Simulation summary

EV93 predicts that the (10-10) surface of SrCu2Sn (P63/mmc) (7.6 Å film) has a work function of 2.87 eV.
HSEsol predicts that the (100) surface of Hf2ZrNbN4 (I-4m2) (4.5 Å film) has a work function of 2.56 eV.
r²SCAN gives the CuAgScY(110) surface (F4̄3m) (4.8 Å film) a work function of 3.28 eV.
r²SCAN gives the ZnCoIr₂(100) surface (I4̄m2) (3.7 Å film) a work function of 4.13 eV.
LDA gives a (100)-oriented slab of CoGe₂ (about 7 Å thick) a work function of 4.75 eV.
HISS gives the Sn₂Al₃RhSc₃(101̄0) surface (P6̄2m) (18.0 Å film) a work function of 3.84 eV.
PBEsol gives the InZn₂AgSr(010) surface (Imm2) (8.7 Å film) a work function of 3.44 eV.
PBEsol predicts that a (100)-oriented slab of In₂Pd₇Ba₃ (about 14 Å thick (on the ordered crystal's own axes)) (remark: doubtful: a label or description may not fit the structure that was computed) has a work function of 3.41 eV.